Calculated properties

DFT (PBE) run on cubic BZO in Pm-3m, cubic, +1.5% biaxial strain in the (001) plane finished: strain energy per atom = 6.285 meV per atom, average in-plane stress (tensile positive) = 4.508 GPa
SevenNet-0 (machine-learned potential) run on Mn4HgPb intermetallic in P-6m2, hexagonal, -1.2% biaxial strain in the (10-10) plane finished: strain energy per atom = 1.366 meV per atom, average in-plane stress (tensile positive) = -1.047 GPa
PET-OMAD-S (machine-learned potential) run on t-zirconium dioxide, +1.2% biaxial strain in the (001) plane finished: strain energy per atom = 5.289 meV per atom, average in-plane stress (tensile positive) = 6.264 GPa
CHGNet 0.3.0 (machine-learned potential) run on niobium tantalum oxide NbTa2O6 in P-3m1, trigonal, +2.4% biaxial strain in the (0001) plane, other dimensions held finished: strain energy per atom = 23.45 meV per atom, average in-plane stress (tensile positive) = 13.32 GPa
PET-OMAD-S (machine-learned potential) run on beta-quartz silicon dioxide, -0.75% uniaxial strain along [1-100] finished: strain energy per atom = 0.282 meV per atom, tension-positive uniaxial stress = -0.871 GPa
MACE-MPA-0 (machine-learned potential) run on TiTa5Ru6 in P2/m, -2% biaxial strain in the (010) plane finished: strain energy per atom = 13.91 meV per atom, average in-plane stress (tensile positive) = -7.170 GPa
GFN1-xTB (tight binding) run on zinc blende boron phosphide, -1.5% uniaxial strain along [111], other dimensions held finished: strain energy per atom = 3.213 meV per atom, tension-positive uniaxial stress = -5.832 GPa
DFT (PBEsol) run on Pd2Au2In3Sn intermetallic in Amm2, orthorhombic, +2.4% uniaxial strain along [001], other dimensions held (remark: doubtful) finished: strain energy per atom = 5.302 meV per atom
PET-OMat-S (machine-learned potential) run on ZnCdHfGeO6 in R3, rhombohedral, +0.75% biaxial strain in the (0001) plane finished: strain energy per atom = 1.395 meV per atom, average in-plane stress (tensile positive) = 2.634 GPa
DFT (PBE) run on ordered In0.5Ga0.5N in P-4m2, tetragonal, +2% uniaxial strain along [100], other dimensions held finished: strain energy per atom = 4.261 meV per atom, tension-positive uniaxial stress = 4.933 GPa
MACE-MPA-0 (machine-learned potential) run on ordered In0.5Ga0.5Te in I222, orthorhombic, -2% biaxial strain in the (010) plane finished: strain energy per atom = 3.744 meV per atom, average in-plane stress (tensile positive) = -0.987 GPa
MACE-MPA-0 (machine-learned potential) run on Mg4SnGeSi2N8 in P1, +2% uniaxial strain along [001] finished: strain energy per atom = 2.712 meV per atom, tension-positive uniaxial stress = 3.491 GPa
PET-MAD-S 1.6+D3(BJ) (machine-learned potential) run on ordered Mo0.25W0.75S2 in Imm2, orthorhombic, -2% biaxial strain in the (010) plane finished: strain energy per atom = 14.15 meV per atom, average in-plane stress (tensile positive) = -6.395 GPa
rigid-ion Morse (force field) run on magnesium zinc oxide MgZn5O6 in Cm, monoclinic, -0.75% biaxial strain in the (001) plane finished: strain energy per atom = 0.697 meV per atom, average in-plane stress (tensile positive) = -1.276 GPa
PET-OMAD-S (machine-learned potential) run on hafnium tin oxide HfSnO4 in Cmmm, orthorhombic, -1.2% uniaxial strain along [100] finished: strain energy per atom = 1.855 meV per atom, tension-positive uniaxial stress = -4.059 GPa
MACE-MPA-0 (machine-learned potential) run on V6PtPd intermetallic in Pm-3, cubic, +1.5% biaxial strain in the (001) plane finished: strain energy per atom = 5.610 meV per atom, average in-plane stress (tensile positive) = 4.184 GPa